1. SrCaZn2Cl8 in I-4: r²SCAN formation energy -2.06 eV/atom